{"formula": "Si29As25Se46 glass", "xc": "r2SCAN+rVV10", "remark": "a learned potential made the glass", "density ρ [g cm⁻³]": 3.661, "modulus of elasticity in tension [GPa]": 20.0, "⟨CN⟩": 2.83, "average distance between bonded atoms [Å]": 2.352, "formation energy per atom [eV per atom]": -0.221}
{"formula": "non-crystalline W70Al30", "xc": "DFT-r2SCAN", "remark": "a learned potential made the glass", "density ρ [g cm⁻³]": 14.27, "⟨CN⟩": 12.5, "average distance between bonded atoms [Å]": 2.828, "formation energy per atom [eV per atom]": 0.234}
{"formula": "non-crystalline Fe79B13P8", "xc": "DFT-r2SCAN", "remark": "a learned potential made the glass", "density ρ [g cm⁻³]": 7.220, "⟨CN⟩": 12.1, "average distance between bonded atoms [Å]": 2.503, "formation energy per atom [eV per atom]": -0.0251}
{"formula": "Si40Al30W30 glass", "xc": "DFT-r2SCAN", "remark": "a learned potential made the glass", "density ρ [g cm⁻³]": 8.105, "⟨CN⟩": 11.4, "average distance between bonded atoms [Å]": 2.746, "formation energy per atom [eV per atom]": 0.0762}